Simulation summary

r2SCAN meta-GGA run on InGaZnO4 with an amorphous structure, In atom (bonded to 5 O; 3.54 Å from the defect) at an O vacancy holding one H (charge -1; as H on metal; the missing O was bonded to 1 In, 1 Ga and 1 Zn; nearest metals Ga at 1.4 Å, In at 1.7 Å, Zn at 2.2 Å, Zn at 3.3 Å and In at 3.5 Å) (remark: such values missed their lab check, which had only other elements; a learned potential made the glass; metals trap two of the electrons, and in HSE06 such forms are almost never as stable as charge +1) finished: quadrupole coupling constant C_Q of ¹¹⁵In = -186 MHz, EFG asymmetry parameter η = 0.59
LAK on r2SCAN geometries run on a-InGaO (In:Ga = 1:1), In atom (bonded to 5 O; 2.66 Å from the defect) at interstitial H (charge +1; as a hydroxyl; nearest metals In at 2.6 Å, In at 2.7 Å, Ga at 2.8 Å, In at 2.8 Å and Ga at 2.9 Å) (remark: such values missed their lab check, which had only other elements; a learned potential made the glass) finished: quadrupole coupling constant C_Q of ¹¹⁵In = 264 MHz